First-principles data

r²SCAN+rVV10 gives C11H17N3O3 (Pc) a single-crystal elastic constant C46 of -3.8 GPa.

HSE06 predicts that AgIn3Te4 (silver indium telluride) (P-4m2) has a calculated E_gap of 0.49 eV.

r2SCAN predicts that YCoAl (Pnma) has a net magnetization of 0.00 μB/atom.

r²SCAN+rVV10 predicts that C22H24Eu2O16 (P-1) has a mean net atomic charge of Eu from Bader analysis of 2.23 e, a mean net atomic charge of H from Bader analysis of 0.25 e, a mean net atomic charge of C from Bader analysis of 0.45 e and a mean net atomic charge of O from Bader analysis of -1.27 e.

r2SCAN predicts that intermetallic Rh2VGa (I4/mmm) has a formation energy from the elements of -0.62 eV per atom.

r2SCAN gives Co2ZnGa5 (P42/m) an electronic DOS at the Fermi energy of 0.21 per eV per atom.

r2SCAN predicts that BaAu6Sn8 (R-3) has a mean net atomic charge of Ba from Bader analysis of 1.31 e, a mean net atomic charge of Au from Bader analysis of -0.95 e and a mean net atomic charge of Sn from Bader analysis of 0.55 e.

r2SCAN predicts that K2Tl2MnO6 (potassium thallium manganese oxide) (C2/m) has a mean K Bader volume of 19.1 Å³, a mean Tl Bader volume of 16.4 Å³, a mean Mn Bader volume of 6.9 Å³ and a mean O Bader volume of 14.5 Å³.

HSE06 gives Na6Hf2O7 (sodium hafnium oxide) (P-1) a calculated E_gap of 4.50 eV.

r2SCAN predicts that BaIrSnGe (barium iridium tin germanide) (P4/nmm) has a principal component of the electric field gradient at the germanium site of -2.65 ×10²¹ V/m², an electric field gradient asymmetry η at the germanium nucleus of 0.00, an abs(C_Q) for Ge of 12.5 MHz and a highest NQR transition frequency for Ge of 2.09 MHz.

r2SCAN predicts that In2SnS4 (Pnma) has an occupation n_5s per In atom of 0.9, a mean energy of the filled indium 5s states measured from the valence band edge of -6.66 eV, an occupation n_5p per In atom of 1.5, an occupation n_5s per Sn atom of 1.8, a mean energy of the filled tin 5s states measured from the valence band edge of -5.33 eV and an occupation n_5p per Sn atom of 1.6.

r2SCAN gives intermetallic Lu2CoGa3 (P-3m1) a bulk modulus B of 96 GPa.

r2SCAN predicts that intermetallic La5Al2 (Ibam) has a small-sphere absorption in water over the 400–700 nm range of 15 μm²/μm³ and a small-sphere absorption in water over the 700–1350 nm range of 4.3 μm²/μm³.

r2SCAN predicts that Pb2SnF8 (lead tin fluoride) (C2/m) has a nearest-neighbour Sn–F distance of 1.95 angstrom and a nearest-neighbour Pb–F distance of 2.36 angstrom.

r2SCAN predicts that intermetallic Ni2Al9 (P21/c) has a spectral width of the indefinite-permittivity range of 0.00 eV and an average imaginary part of the interband relative permittivity (800–2500 nm) of 68.

r2SCAN predicts that BaLa2PtO5 (barium lanthanum platinum oxide) (P4/mbm) has an electron effective mass of 0.79 m_e.